First-principles data

With r2SCAN+rVV10, we obtain for a perovskite (SrTiO<sub>3</sub>)_8 cell with 1 H inserted interstitially and Sc occupying 1 of the Ti positions (most favorable arrangement found, cell and ions relaxed, space group P1, referred to pseudo-cubic axes a ≤ b ≤ c) (remark: this method missed its lab check; the cell is polar, so this may be a frozen ferroelectric's response; omits the quantum motion that keeps real SrTiO3 non-polar) a soft-mode fraction of the ionic dielectric constant along a of 0.25.